Calculated properties

Calculations on orthorhombic W2B3 (space group #44) with r²SCAN yield a surface energy of the lowest termination of the easiest face at the B-rich limit of 1.83 J/m² and a work function of the lowest termination of the easiest face at the B-rich limit of 4.45 eV.
Calculations on orthorhombic CaTm2S4 (space group #62) with r²SCAN yield a formation energy of -2.44 eV/atom.
With r²SCAN, we obtain for Ca2NiTeO6 (space group P21/c) a volume of 11.6 Å³/atom.
Calculations on triclinic Ag2CdZn3Ga2S8 (space group #1) with r2SCAN+rVV10 yield a formation energy of -0.77 eV/atom.
With r²SCAN, we obtain for monoclinic Zr5NbC5 (space group #12) a net magnetic moment of 0.00 μB/atom.
Calculations on cubic Bi12GeO20 (space group #197) with the Bethe-Salpeter equation (on r2SCAN's bands) yield a binding energy of the lowest singlet exciton by the Bethe-Salpeter equation of 0.323 eV, a height of the first bright exciton above the lowest singlet of 0.000 meV, a separation of the lowest singlet from the first that isn't dark of 0.000 meV, a total oscillator strength of the first bright exciton of 0.49 per nm³, a best-polarised oscillator strength of the first bright exciton of 0.5 per nm³ and a height of the lowest singlet exciton above the lowest triplet of 89.9 meV.
With vdW-DF-cx, we obtain for rhombohedral GeSb2Se4 (space group #166) a volume of 25.1 Å³/atom.
With r²SCAN, we obtain for tetragonal Hf2CoCuSn2 (space group #122) a shear modulus of 81 GPa and a Young's modulus of 201 GPa.